crystal	symmetry	system	functional	result	observed
elpasolite cesium lithium yttrium chloride	-	at 1.5 GPa	DFT-PBE	cell parameter a 10.39 Å; volumetric mass density 3.400 g/cm3; average nearest-neighbour interatomic distance 2.797 Å	Cs2LiYCl6 (Fm-3m) at ambient pressure: density 3.31 g/cm³; Cs2LiYCl6 (elpasolite (cubic K2NaAlF6 type), Fm-3m) at ambient pressure: a = 10.479 Å (powder X-ray diffraction)
vanadia	#139	on the lattice of Ta2O5	revPBE	net spin moment 0.00 μB/atom	-
Ca2AlTaO6	P4/mmm	-	SevenNet-0 (machine-learned potential)	G_VRH 98.33 GPa; VRH Young's modulus 249.7 GPa; C11 373.7 GPa; C12 96.98 GPa; C13 103.6 GPa; C33 282.9 GPa	-
MgCu₂	#139	+3% uniaxial strain along [100]	DFT-PBE	volumetric mass density 5.821 g/cm3; average nearest-neighbour interatomic distance 2.597 Å; shortest bond length from Cu to its first coordination sphere 2.533 Å; average transverse strain -1.528 %	unstrained MgCu2 (phase not stated): density 5.8317 g/cm³ (single crystal, 80 K)